{"formula": "monoclinic HfO2(-111) with oxygen replaced by sulfur at 3.1 per nm², starting from the clean surface", "case": "recoil ejection of S from the surface, outermost surface S, 2-fold coordinated to Hf, one run after a 7.964 eV kick straight out along the normal, lateral cell area 1.31 nm², 0 K", "xc": "r²SCAN molecular dynamics", "kinetic energy of the S along the normal (at 95.75 fs) [eV]": 0.82}